MgScGaSnN<sub>4</sub> (Pm), +1.2% equibiaxial strain in (100) by r²SCAN → computed band gap E<sub>g</sub> 1.63 eV